* Nowotny–Juza LiZnN: diffusion Monte Carlo on cohesion (with LDA's fixed nodes, against r2SCAN) correction by diffusion Monte Carlo to the cohesive energy 0.01 eV per atom
* AlSiCN (Pmn21): the RPA on formation and cohesion (on r2SCAN's orbitals) formation energy by the RPA -0.93 eV per atom, cohesive energy by the RPA 5.82 eV per atom
* niobium chromium germanide NbCrGe (P-62m): PBEsol volume 14.3 Å³/atom
* barium magnesium aluminum nitride BaMg2Al2N4 (Cm): r2SCAN density 4.25 g/cm³, energy above competing phases 6 meV/atom, cohesive energy 4.74 eV/atom
* magnesium rhodium silicide Mg2Rh3Si (R-3m), (11-20) face: r2SCAN surface energy 1.64 J/m2
* FeB-type TiB(301) slab: r2SCAN surface energy 3.27 J/m2
* Nb2TeSe2 (P21/m): r2SCAN bulk modulus 67 GPa
* Fe2O2(TeO3) (P21/c): r2SCAN+U bulk modulus 102 GPa
* Ca3Rh4Ge13 (Pm-3n), (211) surface: r2SCAN work function 3.98 eV
* HgGaSbTe (R3m): HSE06 theoretical least direct gap 0.23 eV
* MgBeSi2As4(100) slab (I-4): r2SCAN ionization energy 4.90 eV
* manganese aluminum silicide Mn3Al4Si2 (C2): r2SCAN formation energy -0.21 eV/atom
* tetragonal Rh2MnSb(213) slab: r2SCAN work function 4.21 eV
* MgFeIr (P4mm): r2SCAN formation energy -0.17 eV/atom
* YNiSn (Pnma): r2SCAN, from the elastic constants longitudinal sound speed of a polycrystal 4.69 km/s, shear sound speed of a polycrystal 2.55 km/s, Debye temperature from the elastic constants 310 K
* Mn3InC (Pm-3m): r2SCAN bulk modulus 114 GPa
* magnesium manganese sulfide Mg3MnS4 (P-43m): HSE06 theoretical least direct gap 3.99 eV, density 2.35 g/cm³, energy above competing phases 22 meV/atom
* HfPdGa2 (Pnma): r2SCAN formation energy -0.65 eV/atom
* SbO2(OH) (P21/c): r2SCAN bulk modulus 81 GPa
* Ti-Rh-Cu compound TiRh2Cu (P4/mmm): r2SCAN density 9.80 g/cm³, energy above competing phases 10 meV/atom, cohesive energy 5.44 eV/atom, states at Fermi level 0.96 per eV per atom
* Na2ZnSi2O6(130) slab (Fdd2): r2SCAN (remark: perhaps lowered by a distortion) surface energy 1.19 J/m2
* Gd3TlC (Pm-3m): r2SCAN density 9.29 g/cm³, energy above competing phases -91 meV/atom, cohesive energy 4.86 eV/atom, states at Fermi level 0.06 per eV per atom
* mcbirneyite (Cu3V2O8): r2SCAN+U+rVV10 largest atomic moment 0.72 μB, magnetisation 0.00 T, lead of parallel spins over the best other order -5.2 meV per magnetic atom
* aluminum molybdenum oxide AlMo2O6 (P42/mnm), spin polarization neglected: r2SCAN formation energy -2.42 eV/atom